Calculated properties

[HSE06-D3(BJ)//r2SCAN+rVV10] α-cristobalite SiO2(101) surface with 4.9 single silanols/nm², etch step (*O)3Si(CH3) + HF(g) + H2O(g) → (*O)2SiF(CH3) + *OH + H2O(g) (HF breaking the Si-O back bond, with H2O as the proton's relay), 1.63 nm² cell (remark: not checked against measurements; a better way to the gas may need less): desorption energy of the gaseous product = 0.37 eV